Computed values

[DFT-PBEsol] Ca₅Ir₃O₁₂ [#189], Cd_Ca (6-fold site), on 1 of 10 sublattice sites: ΔE_sub = 4.62 eV
[DFT-PBEsol] skutterudite iridium triarsenide, Co_Ir, on 1 of 8 sublattice sites: ΔE_sub = 0.48 eV
[r²SCAN+rVV10] SnGe2Si4 [C2], Al substituting for Si (site 2 of 8), 1 in 16: ΔE_sub = 0.33 eV
[DFT (r2SCAN)] zinc aluminate spinel [#227], Pt_Zn, on 1 of 4 sublattice sites: ΔE_sub = 6.35 eV
[hybrid DFT (HSE06)] W₂S₃Te, substitutional vanadium impurity at the W site (next to 5 S and 1 Te) in a sheet, on 1 of 12 sublattice sites: ΔE_sub = -0.19 eV
[DFT (LDA)] In2GaP2Sb [Imm2], Si substituting for Ga, 1 in 5 (remark: doubtful: it includes the strain energy of another functional's geometry): ΔE_sub = 1.20 eV
[PET-OMat-S (machine-learned potential)] CsLiHgTe₂ [#119], Au_Hg, on 1 of 5 sublattice sites: ΔE_sub = 0.45 eV
[r²SCAN+rVV10] Mg2PdO4 [Cmmm], Ir substituting for Pd, 1 in 4: ΔE_sub = -0.16 eV
[hybrid DFT (HSE06)] Cu3Au-type PtCu₃, Re_Cu, on 1 of 24 sublattice sites: ΔE_sub = 1.67 eV
[MACE-MPA-0 (machine-learned potential)] Mg₅ZnGa₂ [#194], Cu_Zn, on 1 of 6 sublattice sites: ΔE_sub = -0.27 eV
[DFT-PBEsol] Ga₇BAs₄Sb₄ [#38], Fe_Ga (site 3 of 5), on 1 of 14 sublattice sites: ΔE_sub = 1.69 eV
[DFT (LDA)] CaYB2O6 [R-3], C substituting for B, 1 in 8 (remark: doubtful: it includes the strain energy of another functional's geometry): ΔE_sub = 0.82 eV